According to GGA-PBEsol, Ir3Pd3Pt4H2 (Pmm2) has a magnetic moment per atom of 0.00 μB/atom.
At the r²SCAN level, PdNa2H6 (Fm-3m) shows a magnetic moment per atom of 0.00 μB/atom.
According to GGA-PBEsol, PtSrAs (P213) (wavelength: 633, thickness: 10) has a reflectivity at 633 nm of 41 %, a Q_LSP (−ε′/ε″) at 633 nm of 0.00, a L* colour parameter of 72, an a* (+ red, − green) of -3, a b* of 1 and a CIELAB chroma C*_ab of 3.
According to r2SCAN+rVV10, SrNa2SbH (Pmma) has a volume of 23.8 A^3/atom.
At the r2SCAN+rVV10 level, Cs2S2 (dicesium disulfide) (P63/mmc) shows a pressure dependence of the mean index of refraction d⟨n⟩/dP of 69.06 10⁻³ per GPa, a highest photoelastic stress coefficient of 23 per TPa, a max. AOFM for longitudinal acoustic waves of 167.66 10⁻¹⁵ s³/kg and a maximum Brillouin figure of merit n⁷p²/(ρv) of 563.6 10⁻⁹ m² s/kg.
According to r²SCAN, PbNa6O5 (I4mm) has a magnetic moment per atom of 0.00 μB/atom.
According to r2SCAN+D3, BaN (C2/m) has a volume of 24.1 A^3/atom.
At the linear response in r2SCAN level, Sc3BN (I4mm) shows an electron-phonon coupling constant λ (r2SCAN) of 0.71.
At the r2SCAN+rVV10 level, HfZrSe3S3 (Pm) shows an E_f of -1.33 eV per atom.
According to r²SCAN, Ba3Nb6Si4O26 (P31m) has a magnetic moment per atom of 0.00 μB/atom.
At the r²SCAN level, RuSi4 (R-3m) shows a volume of 16.0 A^3/atom.
Measurements on AgSbSe2 (Fm-3m) find a band gap of 0.58 eV (298 K). At the r2SCAN with spin-orbit coupling level, AgSbSe2 (Fd-3m) shows an electronic band gap E_g at the r²SCAN+SOC level of 0.27 eV.